| Compound | Space group | System | Method | Remark | Specific surface energy [J/m2] | experiment |
|---|---|---|---|---|---|---|
| CdUO4 | P21/c | (10-1) surface | r2SCAN | - | 0.90 | - |
| NaLi$_{2}$In$_{4}$Rh$_{5}$F$_{30}$(0001) surface | P$\bar{3}$, #147 | - | r2SCAN | - | 0.40 | - |
| CuSc5O8 | F-43m | (100) surface | r2SCAN | may be polar | 0.90 | - |
| LaDyO2Cl2 | P4mm | (102) surface | r2SCAN+rVV10 | - | 0.82 | - |
| VO$_{2}$(22$\bar{1}$) surface | P2$_{1}$/c, #14 | - | r2SCAN | - | 0.70 | - |
| Sc$_{4}$N$_{3}$H$_{3}$(0001) surface | P$\bar{3}$m1, #164 | - | r2SCAN | - | 0.88 | - |
| CdZnSn2N4 | I-4 | (110) surface | r2SCAN+rVV10 | - | 1.78 | - |
| Hf3Zr3O10Se2 | Pc | (010) surface | r2SCAN+rVV10 | - | 1.74 | - |
| MgAl$_{2}$O$_{4}$ spinel(100) surface | Fd$\bar{3}$m, #227 | - | r2SCAN+rVV10 | - | 1.79 | MgAl2O4 (spinel, Fd-3m): mean surface energy = 1.8 J/m² (surface enthalpy, derived indirectly, oxide melt solution calorimetry) |
| Ca$_{2}$Pd$_{3}$Ag$_{14}$(10$\bar{1}$1) surface | R$\bar{3}$m, #166 | - | r2SCAN | - | 0.95 | - |
| Li$_{2}$SrBr$_{4}$(201) surface | C2/m, #12 | - | r2SCAN | - | 0.18 | - |
| BeZnPo$_{2}$(001) surface | I$\bar{4}$2d, #122 | - | r2SCAN | - | 0.42 | - |